Compound, Symmetry, Method, Volume [Å³/atom]
RhPt5, P4/mmm, r²SCAN+D3(BJ)-ATM+SOC, 15.0